At the transition-state theory on rev-vdW-DF2//r²SCAN+rVV10 level, the reaction HfCl4 → HfCl3* + Cl* at a full inhibitor layer of aniline (bound by aniline → C6H6N* + H*; 1.4 per nm²), less one molecule per cell, on dried amorphous SiO2 with 1.4 × 10¹⁴ free OH/cm² and strained, exposed surface Si (10 Pa gas pressure, 1.45 nm² cell) (remark: not checked against measurements; one patch of a glass that a learned potential made; the slab has a lower form; with estimated vibrations) shows an Arrhenius E_a of the reaction from the adsorbed state at 250 °C of 0.79 eV, a log10 k_fwd (k_fwd in s⁻¹, adsorbed reactant) at 250 °C of 5.5, a log10 of the rate constant of the reverse reaction in s⁻¹ at 250 °C of -10.5 and a log10 of the reaction probability per impingement at T = 250 °C of -1.0.